First-principles data

Crystal & Case & Functional & Remark & Result \\
\hline
an O vacancy with 2 La in place of 2 Hf beside it near the interface of monoclinic HfO2(001) on amorphous SiO2 & 0.7 Å into the monoclinic HfO2 from interface 1 & HISS & one site in one model; a hybrid's energy for a metal is a doubtful reference; not checked against measurements & passivation reaction energy (negative if exothermic) exchanging atoms with double hcp La and hcp Hf (Fermi level at mid-gap of monoclinic HfO2) 0.30 eV \\
complex of an O vacancy and 2 substitutional La (replacing 2 neighboring Hf) close to the amorphous HfO2/amorphous In2O3 interface & depth in a-HfO2 = 0.0 Å, relative to interface 1 & HISS & one site in one model; a lower structure may be missing; the defect moves or rebonds away from this site; a hybrid's energy for a metal is a doubtful reference; not checked against measurements & passivation reaction energy (negative if exothermic) exchanging atoms with double hcp La and hcp Hf (Fermi level at mid-gap of amorphous In2O3) 3.64 eV \\